Within r2SCAN+rVV10, the (021) face of PrB2O4Cl (P2_1) is found to have a surface energy of 1.1 J/m^2.